* Lu3YSi4 [Cm]: r2SCAN+SOC mean atomic volume 20 Å³/atom
* (001) LaAs2 surface [P21/c], 20.3 Å thick layer: GGA-PBEsol EA 3.5 eV
* Al4Mg8Ca [C2/m], neutral native calcium interstitial (Ca(i)), 26-site supercell: HSE12s N(E) within ~0.4 eV of E_F 0.379 states/eV per atom
* ScPdGa [P-6m2], (11-20) surface, 8.7 Å film: r2SCAN+SOC electron work function 4.3 eV
* Ruddlesden–Popper Ti2Sr3O7 [I4/mmm], gold atom occupying a titanium lattice site (AuTi), sublattice concentration 1/8: HSE (remark: doubtful) total spin moment per cell 0.500 μ_B, largest local magnetic moment (spin contribution) 0.247 μ_B
* HfB12 [Fm-3m]: r2SCAN+rVV10 N(E) within ~0.4 eV of E_F 0.097 states/eV per atom
* SnTiS2Se2 [Cm], phosphorus atom occupying a sulfur lattice site (PS) (site 3 of 3), sublattice concentration 1/12: r2SCAN+SOC N(E) within ~0.4 eV of E_F 0.278 states/eV per atom
* LaCaS2 [P4/mmm]: HSE N(E) within ~0.2 eV of E_F 0.256 states/eV per atom, average Fermi velocity 8.998 10⁵ m/s
* (001) ordered Si0.5Sn0.5 surface [P4322], hydrogen-terminated film, 8.9 Å thick: HSE nucleus-to-nucleus film thickness excluding hydrogen atoms 7.600 angstrom, minimum interatomic distance excluding H atoms 2.347 angstrom
* ScGe2 [C2/c], aluminum atom occupying a germanium lattice site (AlGe) (site 2 of 3), sublattice concentration 1/32: HSE substitution energy E_sub 0.1 eV
* (001) Sn2AuPd8 surface [Immm], 12.0 Å thick layer: rev-vdW-DF2 (remark: doubtful: it includes the strain energy of another functional's geometry) surface energy σ 1.5 J m⁻²
* Ca3Mg2In2 [Immm], (001) surface, 10.5 Å film: mBEEF (remark: doubtful: it includes the strain energy of another functional's geometry) surface energy σ 0.6 J m⁻²